reaction Ni(CH2CHCH2)(Cp)* → Ni(CH2CHCH)(Cp)* + H* on Si-terminated NiSi2(111) precovered with 5.2 CH2CHCH2 per nm², slab area 1.15 × 10⁻¹⁴ cm² per cell | optB88-vdW//rev-vdW-DF2 (remark: the same calculation in rev-vdW-DF2 missed its lab check on clean surfaces' barriers; the layer has a lower arrangement that the search missed; the surface itself rearranges; counts from the reactant's rearranged layer; the top may be too high, as its layer is in a higher form than the reactant's; the search may have missed a lower arrangement of the layer; it binds differently on the clean surface) | transition-state destabilisation relative to the clean surface, both energies referenced to the gas (positive = less stable): 1.71 eV